Simulation summary

Formula; Symmetry; System; Theory; Remark; Result
TiFe3Co4; #123; transition: Curie; PBE force theorem; -; "paramagnetic Curie temperature θp (force theorem) 1498 K; magnon bandwidth from the magnetic force theorem 841 meV; force-theorem spin wave stiffness coefficient 501 meV Å²"
Er5C2N2; #12; -; DFT (LDA); 4f moments left out; net spin moment 0.00 μB per atom